First-principles data

formula & case & method & remark & segregation energy from a substitutional site in bulk NiSi2 (negative if bound) [eV] \\
\hline
S in place of Si at the Σ = 5 (210) symmetric tilt grain boundary (tilt axis [001]) in fluorite NiSi2 & Si-site substitution, d = 0.3 Å from the GB plane, GB area per solute 1.30 nm² & r²SCAN & not checked against measurements & -0.95 \\